* cubic AlSb (space group F-43m), Sb substituting for Al at an intrinsic stacking fault (ISF) on (111), charge state 0: PBEsol on rescaled r2SCAN geometries (VASP) (remark: not checked against measurements) E_seg at the site nearest the fault plane, negative for binding -0.188 eV
* hexagonal Ti (space group P6₃/mmc), As substituting for Ti at the I2 intrinsic stacking fault on (0001): r²SCAN (remark: not checked against measurements; the reference site may not be converged; this method probably overstates the magnetism) E_seg at the site nearest the fault plane, negative for binding -0.404 eV
* cubic HfN (space group Fm-3m), V substituting for Hf at the cation-centred (111) coherent twin boundary: PBEsol on r2SCAN geometries (remark: not checked against measurements; this method finds another magnetic state) E_seg at the site nearest the fault plane, negative for binding 0.388 eV, minimum segregation energy among sites near the fault, negative if attractive 0.084 eV
* cubic Ag (space group Fm-3m), copper on a silver site at a coherent twin boundary (CTB) on (111): PBEsol on rescaled r2SCAN geometries (VASP) (remark: not checked against measurements) E_seg at the site nearest the fault plane, negative for binding 0.004 eV
* substitutional Zr on the Ni site 0.7 Å below the Ni-terminated δ-Ni₂Si(100) surface, axes chosen so that b < a < c: RPBE on rescaled rev-vdW-DF2 geometries (remark: the same calculation in rev-vdW-DF2 missed its lab check on pure metals; reference state: a whole plane shifted sideways, so it may depend on the slab's size) segregation energy ΔE_seg referenced to a like site 3.8 Å beneath the surface (negative values favour this site) -0.57 eV
* Sc_Ni in NiSi(111) (Ni/Si-terminated, site depth 0.3 Å), shortest axis b, longest axis c, scandium relaxes out of the lattice site: rev-vdW-DF2 (remark: this method missed its lab check on pure metals; a host atom moved far off its site; reference state: metastable, as a structure with a displaced host atom lies lower) segregation energy ΔE_seg referenced to a like site 4.0 Å beneath the surface (negative values favour this site) -1.89 eV
* hexagonal Hf (space group P6₃/mmc), (0001) intrinsic stacking fault of type I2 with an N interstitial: PBEsol on r2SCAN geometries (remark: not checked against measurements) segregation energy at the lowest-energy site in the fault (negative = bound) -0.036 eV
* SiC (space group P63mc), interstitial He at the triple Shockley stacking fault (5,3) on (0001), 4H polytype, Zhdanov numbers counted towards the Si face, charge 0: r2SCAN (VASP) (remark: not checked against measurements) fault segregation energy, minimum-energy site near the middle of the fault, negative for attraction -0.004 eV